With DFT-r2SCAN, we obtain for the (112̄0) face of GaAlO₃ [#161] a surface energy of 1.95 J/m2.